DFT results

With DFT-r2SCAN, we obtain for Ba₂AgScO₄ in P4/mmm, tetragonal an average volume per atom of 18 Å3/atom. With DFT-r2SCAN, we obtain for CuPt₂ScO₆ in P1̄, triclinic an average volume per atom of 11 Å3/atom. With DFT-r2SCAN, we obtain for AuGe₂BO₆ in P1, triclinic (spin-unpolarized) an average volume per atom of 15 Å3/atom. Calculations on Ra₈C₃P₃ in R3̄m, rhombohedral with DFT-r2SCAN yield an average volume per atom of 48 Å3/atom. Calculations on Ni3NbO6 in P-1 with r²SCAN+U yield an average volume per atom of 10 Å3/atom. Calculations on PdScAlTe₅ in C2/m, monoclinic (spin-unpolarized) with r²SCAN+rVV10 yield an average volume per atom of 29 Å3/atom. With DFT-r2SCAN, we obtain for Cu₃AlO₆ in P1̄, triclinic an average volume per atom of 11 Å3/atom. With DFT-r2SCAN, we obtain for Nb5N4 in P321 an average volume per atom of 12 Å3/atom.